Computed values

At the RPBE level, RuCo2PtSi8 (P4/mmm) shows a D(E) averaged from about 0.4 eV below to about 0.4 eV above E_F of 0.350 states/eV per atom.
At the r²SCAN level, Hf2Ti3VN6 (#8) (uniaxially strained by +0.5% along [001]) shows a D(E) averaged from about 0.4 eV below to about 0.4 eV above E_F of 0.388 states/eV per atom, a strain-induced change in total energy of 0.330 meV per atom and a longitudinal stress in uniaxial tension (+) or compression (−) of 2.154 GPa.
At the GGA-PBEsol level, AgAlSb4O12 (#10) shows a D(E) averaged from about 0.4 eV below to about 0.4 eV above E_F of 0.066 states/eV per atom.
According to GGA-PBEsol, Ga5BN4P2 (#156) has a D(E) averaged from about 0.4 eV below to about 0.4 eV above E_F of 0.066 states/eV per atom.
According to GGA-PBE, Cu2SSe (#187) (P = 6 GPa) has a D(E) averaged from about 0.4 eV below to about 0.4 eV above E_F of 0.321 states/eV per atom.
According to r²SCAN, WReS2Se2 (Pm) has a D(E) averaged from about 0.4 eV below to about 0.4 eV above E_F of 0.377 states/eV per atom.
At the LDA level, Cd3MnO4 (Pm-3m) shows a D(E) averaged from about 0.4 eV below to about 0.4 eV above E_F of 0.078 states/eV per atom and a maximum site-projected spin moment of 4.151 μB.
At the rSCAN level, CSi2 (#156) shows a D(E) averaged from about 0.4 eV below to about 0.4 eV above E_F of 0.187 states/eV per atom.
At the GGA-PBE level, Ti6AlSiC4 (#187) shows a D(E) averaged from about 0.4 eV below to about 0.4 eV above E_F of 0.322 states/eV per atom.
At the revTPSS level, VW3S7Se (#156) (in the NbW3S7Se lattice) shows a D(E) averaged from about 0.4 eV below to about 0.4 eV above E_F of 0.139 states/eV per atom, a spin polarization near the Fermi level of -34.55 % and a maximum site-projected spin moment of 0.811 μB.
At the GGA-PBEsol level, NbBi2O6 (#61) shows a D(E) averaged from about 0.4 eV below to about 0.4 eV above E_F of 0.427 states/eV per atom.
According to r²SCAN, MnFePtNi9 (#99) has a D(E) averaged from about 0.4 eV below to about 0.4 eV above E_F of 0.816 states/eV per atom, a spin polarization near the Fermi level of -59.51 % and a maximum site-projected spin moment of 3.678 μB.